* bare GaAs(001)-c(4×4)α, reaction H2S(g) → SH* + H* (dissociative adsorption; SH goes to the Ga atom and H to the As atom) at the two atoms of one dimer (bare Ga and bare As), the dimer is the middle one of its block, 1.28 nm² cell: rev-vdW-DF2//r2SCAN+rVV10 (remark: r2SCAN+rVV10 missed its lab check on barriers) E<sub>a</sub> (relative to the adsorbed state) 0.73 eV, apparent activation energy (TS relative to the separated reactants) 0.18 eV, reverse barrier 0.76 eV
* α-quartz SiO<sub>2</sub>(0001) with a silanol number of 9.7 OH/nm² (all geminal), etch step (*O)2SiF2 + ClF3(g) → (*O)SiF3 + *OClF2 (ClF3 breaking the Si-O back bond), 1.44 nm² cell: r2SCAN+rVV10 (remark: this method missed its lab check on barriers; a lower path may exist) forward barrier from the adsorbed state 1.42 eV, E(TS) − E(separated reactants) 0.78 eV, reverse barrier 0.51 eV, effective barrier (largest energy rise from an earlier to a later state along the pathway) 1.42 eV
* unpassivated InAs(110) surface, reaction ZnEt2 → ZnEt* + Et* (dissociative adsorption), 1.57 nm² cell: ωB97M-V//r2SCAN+rVV10 (remark: r2SCAN+rVV10 missed its lab check on barriers) E<sub>a</sub> (relative to the adsorbed state) 0.34 eV, apparent activation energy (TS relative to the separated reactants) -0.68 eV, reverse barrier 0.59 eV, overall reaction barrier, maximum energy rise from any state to a subsequent state 0.34 eV
* otherwise clean AlN(11-20), reaction NH3(g) + C2H5* → NH2* + C2H6(g) (exchange with a surface group; the molecule's H atom bonds to the surface group's C atom, and the rest of the molecule stays on the surface) at a surface Al atom, a neighbouring N bears H, 1.07 nm² cell: rev-vdW-DF2//r2SCAN+rVV10 (remark: not checked against measurements) forward barrier from the adsorbed state 1.32 eV, ΔE‡ relative to separated reactants -0.33 eV
* (100) germanium with a 2×1 dimer reconstruction and every dimer atom singly H-terminated, etch step (*Ge)2(*GeH)Ge(OCH3) + HCl(g) → (*Ge)2GeCl(OCH3) + *GeH2 (HCl breaking the Ge-Ge dimer bond), 1.28 nm² cell: r2SCAN+rVV10 (remark: this method missed its lab check on barriers; a proton is already shared or passed in the adsorbed state) forward barrier from the adsorbed state 1.53 eV
* stepped Si(001)-(2×1) with rebonded SB steps, H-terminated except at the reaction site, reaction SiH2CH3* + H* → SiH2* + CH4(g) (elimination from an adsorbed fragment; the group's CH3 leaves with the other site's H) at two neighbouring rebonded atoms at a step's foot (Si-SiH2CH3 and Si-H), 4.73 nm² cell: r2SCAN+rVV10 (remark: not checked against measurements) E<sub>a</sub> from the start of the path 2.95 eV
* hydroxylated α-Al<sub>2</sub>O<sub>3</sub>(0001) with 15.3 bridging OH per nm², reaction O-H* + SiHMe3 → O-SiMe3* + H2 (first ligand exchange), 1.37 nm² cell: HSE06-D3(BJ)//r2SCAN+rVV10 (remark: r2SCAN+rVV10 missed its lab check on barriers) forward barrier from the adsorbed state 1.75 eV, ΔE‡ relative to separated reactants 1.17 eV, reverse barrier from the adsorbed products 0.82 eV, effective activation barrier E<sub>eff</sub> (maximum height of any state above any preceding state, desorption included) 1.75 eV
* clean Si(001) 2×1, reaction SiH2Cl2(g) → SiHCl2* + H* (dissociative adsorption; SiHCl2 goes to the Sb atom and H to the Si atom) at the two atoms of one dimer (bare Si and bare Sb), 2.36 nm² cell: rev-vdW-DF2//r2SCAN+rVV10 (remark: r2SCAN+rVV10 missed its lab check on barriers; a bare dimer is flat rather than buckled in some state; a lower path may exist; the saddle covers only part of the step) E<sub>a</sub> (relative to the adsorbed state) 0.33 eV, apparent activation energy (TS relative to the separated reactants) -0.15 eV
* bare Ni(111), etch step NF3(g) → 2 F (each on 3 Ni) + NF (on 3 Ni) (NF3 breaking its N-F bond), 0.83 nm² cell: r2SCAN+rVV10 (remark: not checked against measurements) activation energy E<sub>a</sub>, referenced to the adsorbed state 0.06 eV, energy of the transition state relative to the isolated reactants -0.37 eV, reverse barrier 5.65 eV, overall activation energy, taken as the largest climb from any state to a later one 0.06 eV
* β-Si<sub>3</sub>N<sub>4</sub>(0001) surface with 6.0 NH<sub>2</sub> and 6.0 NH groups per nm², etch step (*N)2(*NH)SiF + HF(g) + NH3(g) → (*N)2SiF2···*NH2 + NH3(g) (HF adding across the Si-N back bond (to *NH), with NH3 as the proton's relay), 1.50 nm² cell: r2SCAN+rVV10 (remark: this method missed its lab check on barriers) activation energy E<sub>a</sub>, referenced to the adsorbed state 1.61 eV, energy of the transition state relative to the isolated reactants 0.33 eV, reverse activation barrier relative to an intermediate 0.91 eV, max_(i<j) (E<sub>j</sub> − E<sub>i</sub>) along the reaction path, including desorption 1.61 eV
* unpassivated RuO<sub>2</sub>(110) surface, reaction H2O → OH* + H* (dissociative adsorption), 1.18 nm² cell: RPBE//r2SCAN+rVV10 (remark: r2SCAN+rVV10 missed its lab check on barriers; its electronic state is in doubt; r2SCAN+rVV10's magnetism here may be an artefact) E<sub>a</sub> (relative to the adsorbed state) 0.14 eV, apparent activation energy (TS relative to the separated reactants) -0.53 eV, reverse barrier 0.17 eV
* H-covered (0001) surface of InN, reaction GeH4(g) + H* → GeH3* + H2(g) (exchange with a surface group; the molecule's H atom bonds to the surface group's H atom, and the rest of the molecule stays on the surface) at a surface In atom, H on three top atoms in four, 1.30 nm² cell: ωB97M-V//r2SCAN+rVV10 (remark: not checked against measurements) E<sub>a</sub> (relative to the adsorbed state) 1.14 eV, apparent activation energy (TS relative to the separated reactants) 0.56 eV, reverse barrier from the adsorbed products 1.20 eV
* Si0.5Ge0.5(100)-(2×1), with one H on each dimer atom, reaction Si-H* + SiCl4 → Si-SiCl3* + HCl (ligand exchange on a hydrogen-ended surface), 1.22 nm² cell: HSE06-D3(BJ)//r2SCAN+rVV10 (remark: not checked against measurements; one random arrangement of the alloy) E<sub>a</sub> (relative to the adsorbed state) 1.93 eV, apparent activation energy (TS relative to the separated reactants) 1.47 eV, reverse barrier from the adsorbed products 1.52 eV, ΔE‡_overall, largest rise from any state to a subsequent one, desorption step included 1.93 eV
* clean GaSb(110) slab, etch step (*Sb)2(*SbBr)GaBr → the surface without it + GaBr(g) (GaBr leaving; once the site has reacted with 1 Br2), 1.58 nm² cell: HSE06-D3(BJ)//r2SCAN+rVV10 (remark: not checked against measurements; it's only for a move to another site; the saddle may be that of another motion) reaction barrier 1.92 eV, reverse barrier from the adsorbed products 0.81 eV, max_(i<j) (E<sub>j</sub> − E<sub>i</sub>) along the reaction path, including desorption 2.31 eV
* non-crystalline La<sub>2</sub>Si<sub>2</sub>O<sub>7</sub>, reaction Si-O + HF → Si-F + H-O of one molecule with one Si-O bond, at one 1.61 Å bond picked as typical, with the attacked Si bonded to 4 O, and the leaving O to 1 Si and 3 La at angles of 94°, 96° and 145° to the bond: r2SCAN on r2SCAN+rVV10 geometries (remark: barely checked against measurements; a learned potential made the glass; other bonds change too; probably about 0.2 eV too low, to judge by coupled cluster on molecules; the search is unsure in glasses with a metal; includes the molecule's move from another atom, where it may react more easily; the attacked bond doesn't fully break) activation energy E<sub>a</sub> from the lowest-energy pre-reaction state at the bond 1.22 eV
* fivefold-coordinated site on ScF<sub>3</sub>(100), ligand transfer F* + SiCl4 → Cl* + SiFCl3, which hands Cl to a top Sc atom (originally bonded to 5 F), 1.62 nm² cell: RPBE//r2SCAN+rVV10 (remark: r2SCAN+rVV10 missed its lab check on barriers) activation energy E<sub>a</sub>, referenced to the adsorbed state 0.73 eV, energy of the transition state relative to the isolated reactants 0.96 eV, reverse barrier from the adsorbed products 0.54 eV